{"formula": "Y2Po3", "sg": "#166", "case": "(0001) slab", "xc": "r2SCAN meta-GGA", "surface energy [J/m2]": 0.04}
{"formula": "Li3In17N18", "sg": "Cm", "case": "(010) surface", "xc": "r2SCAN meta-GGA", "surface energy [J/m2]": 1.45}
{"formula": "RbKPbSnBr2Cl4", "sg": "P21/m", "case": "(100) surface", "xc": "r2SCAN+rVV10", "surface energy [J/m2]": 0.22}
{"formula": "TlAg7Bi8F32", "sg": "P4/mmm", "case": "(102) surface", "xc": "r2SCAN meta-GGA", "surface energy [J/m2]": 0.38}
{"formula": "MgSrBa2Si2O8", "sg": "#164", "case": "(0001) slab", "xc": "r2SCAN meta-GGA", "remark": "perhaps lowered by a distortion", "surface energy [J/m2]": 0.92}
{"formula": "Ga2Ho", "sg": "#74", "case": "(112) slab", "xc": "r2SCAN meta-GGA", "surface energy [J/m2]": 1.10}
{"formula": "Ga5Ag12TlB6O24", "sg": "#5", "case": "(1-21) slab", "xc": "r2SCAN meta-GGA", "surface energy [J/m2]": 0.56}
{"formula": "Na2CsAs", "sg": "#59", "case": "(001) slab", "xc": "r2SCAN+rVV10", "surface energy [J/m2]": 0.36}
{"formula": "CuNiAs2", "sg": "#164", "case": "(10-11) slab, spin polarization neglected", "xc": "r2SCAN meta-GGA", "remark": "perhaps lowered by a distortion", "surface energy [J/m2]": 0.80}
{"formula": "Zr3O3N2", "sg": "#2", "case": "(001) slab", "xc": "r2SCAN meta-GGA", "surface energy [J/m2]": 1.26}
{"formula": "TiCdNa2Se4", "sg": "#7", "case": "(110) slab", "xc": "r2SCAN+rVV10", "surface energy [J/m2]": 0.35}
{"formula": "CsRe2O6", "sg": "Cmmm", "case": "(150) surface", "xc": "r2SCAN meta-GGA", "surface energy [J/m2]": 0.33}
{"formula": "Hg6Ga2Se9", "sg": "P-4n2", "case": "(100) surface", "xc": "r2SCAN meta-GGA", "surface energy [J/m2]": 0.21}
{"formula": "Li3NbS4", "sg": "I-43m", "case": "(310) surface", "xc": "r2SCAN+rVV10", "surface energy [J/m2]": 0.49}
{"formula": "Zr2Ti3N6", "sg": "C2/m", "case": "(100) surface", "xc": "r2SCAN meta-GGA", "surface energy [J/m2]": 1.19}
{"formula": "Cu2SO4", "sg": "#88", "case": "(110) slab", "xc": "r2SCAN+U+rVV10", "surface energy [J/m2]": 0.30}